At the rev-vdW-DF2 level, the band of the symmetric C-H stretch of CH3 bonded to Si (3 modes per cell) at the reacting site before the step O-SiMe3* + ZrCp(NMe2)3 → O-Zr(C5H5)(NMe2)2* + SiMe3(NMe2) (earlier: SiMe3(NMe2) binds at O-H and loses NMe2 as HNMe2) on α-cristobalite SiO2(101) with 4.9 single silanols per nm² (1.6 nm² cell) (remark: such values missed their lab check in r2SCAN+rVV10) shows an intensity-weighted mean harmonic frequency of 2931 cm⁻¹.

According to r2SCAN, hexagonal InN (P6_3mc, No. 186) (wurtzite, (0001)[1-100] shear, all other stress components relaxed) has a shortest interatomic distance d(In–N) at the highest stress for pairs that were neighbours before straining of 2.13 Å and a longest In-N distance at maximum stress among pairs that are neighbours in the undeformed lattice of 2.25 Å.

At the LAK on r2SCAN geometries level, an O atom (bonded to 3 In and 1 Zn; 2.91 Å from the defect) at an O vacancy with one H 3.2 Å away (charge -1; as H on metal; the missing O was bonded to 3 In and 1 Ga; the metals nearest to the vacant site are Zn at 1.4 Å, In at 1.8 Å, In at 2.3 Å, Ga at 3.0 Å and Ga at 3.5 Å) in amorphous InGaZnO4 of low density (5.53 g/cm³) (remark: such values missed their lab check; a learned potential made the glass; metals trap two of the electrons, and in HSE06 such forms are almost never as stable as charge +1; includes a lasting rearrangement of the glass) shows an electric quadrupole coupling constant C_Q of the O-17 nucleus of 3.32 MHz.

According to PBE0-D3(BJ) on r2SCAN+rVV10 geometries, the reaction B-O + HBr → B-Br + H-O of one molecule with one B-O bond in borophosphosilicate glass with three B and two P to 14 Si (modelled as Si28B6P4O75) (at one 1.35 Å bond picked as typical, with the attacked B bonded to 3 O, and the leaving O to 1 B and 1 Si at an angle of 142° to the bond) (remark: barely checked against measurements; the glass is a bond-switching model; probably about 0.2 eV too low, to judge by coupled cluster on molecules; the highest of 2 saddles) has an energy of the transition state with respect to the separated reactants (free molecule and glass) of 1.63 eV and a barrier to reaction from the molecule's energetically most favourable state beside the bond of 1.69 eV.

At the ωB97M-V/C-PCM//B3LYP-D4 level, the reaction H3PO4 + Si(OH)3(OGa(OH)2(H2O)) → P(O)(OH)2(OGa(OH)2(H2O)) + Si(OH)4 in water (undissociated species, c = 1 mol/L, pure H2O as implicit solvent only) (remark: checked against only a few measurements) shows a G(products) − G(reactants) at 25 °C of -23.8 kJ/mol.

At the ωB97M-V/C-PCM//B3LYP-D4 level, the aqueous cleavage of the In-O bond of In(OH)2(H2O)-OGa(OH)2(H2O) (a cluster model of an oxide of In, Ga, Zn or Sn, such as IGZO or ITO) by H2O2 (keeping its O-O bond) (3 further explicit waters, etchant at 1 mol/L, a path on which the metal first binds the new group) (remark: this method missed its lab check; includes the metal's uptake of water; the metal may hold too few waters; forms with a further bridge, which can be much lower, were left out) shows a reactant-complex free energy at 25 °C, referenced to the free reactants of -66.1 kJ/mol and a ΔG(TS3, In–O cleavage) vs. separated reactants at 25 °C of -29.3 kJ/mol.

According to DD-r2SCAN + one-dimensional multiphonon theory with HSE06 coupling, the complex formed by S at a substitutional site and Se at a substitutional site (SSi–SeSi) in Si (net magnetization 1 μB (q = +1), 0 μB (q = 0)) (remark: depends on the cell's size; from an extrapolated curve; other routes probably dominate; such values missed their lab check badly, and real capture can be far faster) has a σ_n (direct multiphonon, 300 K, q = +1) of 2.1e-17 cm².

According to LDA on r2SCAN+rVV10 geometries, a short-circuited Mo(110)/Hf0.5Zr0.5O2(001)/Mo(110) capacitor with a polar Pca2_1 film (8 cation planes thick, ordered alloy, bcc Mo strained to fit the film, single domain, polarization counted from cubic fluorite, with In in place of all the outermost cations and 1/2 O removed for each outermost cation at its top interface) (remark: not checked against measurements; an interface reacted; such voltages were far off in lab checks, mostly with the wrong sign) has a built-in voltage V_bi (top minus bottom electron barrier, D = 0) of 1.44 V.

At the transition-state theory on PBEsol with r2SCAN+rVV10's prefactor level, Mg adatom at a close-packed Pt(100) step (remark: the same calculation in r2SCAN+rVV10 missed its lab check on barriers) shows an interlayer mass-transport rate per path, hopping mechanism, downward, at 25 °C of 0.0015 s⁻¹, an interlayer mass-transport rate per path, hopping mechanism, downward, at 100 °C of 2.0 s⁻¹, an interlayer mass-transport rate per path, hopping mechanism, downward, at 250 °C of 7500 s⁻¹ and an interlayer mass-transport rate per path, hopping mechanism, downward, at 400 °C of 720000 s⁻¹.

According to r2SCAN+rVV10, a surface F atom (bonded to Hf; accepting an H bond from Br; 1.5 Å below the adsorbate-free surface's top heavy atom) beside intact adsorbed HBr on amorphous HfO2 with 6.7 F atoms/nm² (surface coverage 0.84 nm⁻²) (remark: one small patch, and a learned potential made the glass; the surface is metastable, as it has a lower form; at best metastable, as a reacted form is lower; a bond of the surface opens) has a r(F-Hf) of 2.04 Å and a r(H···A) as hydrogen-bond acceptor from Br–H of 1.30 Å.

At the HSE06 on r2SCAN geometries level, In substituting for Si at the 90° Si-core basal Shockley partial in hexagonal SiC (P6_3mc, No. 186) (4H polytype, Burgers vector 1/3⟨1-100⟩, line along ⟨11-20⟩, glide plane (0001), core structure: glide set, with the single-period reconstruction, one defect per 12.3 Å of line) (remark: the same calculation in r2SCAN missed its lab check in Si; the clean core has a lower form, which was corrected for) shows a defect–dislocation binding energy at E_F = E_V + 0.76 eV, positive for attraction of 1.87 eV and a defect–dislocation binding energy at E_F = E_V + 2.61 eV, positive for attraction of 1.03 eV.

At the ωB97M-V/C-PCM//B3LYP-D4 level, the aqueous cleavage of the Zn-O bond of Zn(OH)(H2O)2-OZn(OH)(H2O)2 (a cluster model of an oxide of In, Ga, Zn or Sn, such as IGZO or ITO) by NH2OH (by its O) (3 further explicit waters, etchant at 1 mol/L, a path on which the metal first binds the new group) (remark: this method missed its lab check; the change with temperature is unreliable; the metal has fewer neighbors than in many solids, so may react far more easily than its film; the metal may hold too few waters; ωB97M-V's barriers on metals are below measured ones; forms with a further bridge, which can be much lower, were left out) shows a log10 of the pseudo-first-order Eyring rate constant per bond in s⁻¹ at 80 °C and 1 mol/L etchant of 7.1.